Calculated properties

formula & system & functional & remark & result \\
\hline
isolated slab with 8 metal-atom layers built from bulk ferroelectric Pca21 ZrO$_{2}$ in the (011) orientation & c as the polar axis, uptake of 1 NH$_{3}$ per surface in a 38 Å² cell & r2SCAN+rVV10 & not checked against measurements; includes the effect of the field from its faces' net charge; it may have no barrier to the lower form; only metastable & surface excess energy per unit area relative to the parent crystal and gaseous NH$_{3}$ at 0 K, averaged over both sides 1.384 J/m2; ΔE vs. bulk m-phase (P21/c) and free NH$_{3}$ at 0 K 443.4 meV per cation; energy relative to the most stable structure found for this film 69 meV per cation \\
isolated slab with 8 metal-atom layers built from bulk ferroelectric Pca21 Hf$_{0.5}$Zr$_{0.5}$O$_{2}$ in the (101) orientation & polar axis c, Hf and Zr in alternate planes, with 1 × (O²⁻ added on the positive face and O²⁻ taken off on the negative face) per 37 Å² cell & PBEsol on r2SCAN+rVV10 geometries & not checked against measurements; includes the effect of the field from its faces' net charge; it may have no barrier to the lower form; only metastable & surface excess energy per unit area relative to the parent crystal, averaged over both sides 1.938 J/m2; excess energy over the monoclinic bulk crystal (space group P21/c) 611.7 meV per cation; reaction energy per pair of charges placed on the surfaces, relative to the clean slab (negative if favourable) 0.488 eV \\
a free-standing (001) film of 2 cation layers cut from tetragonal (P42/nmc) HfO2 & indexed on a 3.6 × 3.6 × 5.2 Å cell, with 2 H2O taken up on each face per 25 Å² cell & one-shot HSE06 on r2SCAN+rVV10 orbitals and geometries & not checked against measurements; the film left that phase as it relaxed, and what it became depends on the search & surface excess energy per unit area relative to the parent crystal and gaseous H$_{2}$O at 0 K, averaged over both sides -0.075 J/m2; ΔE vs. bulk m-phase (P21/c) and free H$_{2}$O at 0 K 96.1 meV per cation \\